Calculated properties

Crystal, Case, Functional, Remark, Saturation coverage θ_sat (filled until no sites remain or further molecules gain over 0.5 eV less than the first) [molecules per nm²]
hydroxylated SiO2(101) in the α-cristobalite phase with 4.9 single (Q³) silanol sites per nm², "inhibitor layer of (dimethylamino)trimethylsilane (bound by SiMe3(NMe2) + H* → SiC3H9* + C2H7N), 1.63 nm² cell", ωB97M-V//r2SCAN+rVV10, r2SCAN+rVV10 missed its lab check on layers' densities and losses, 2.5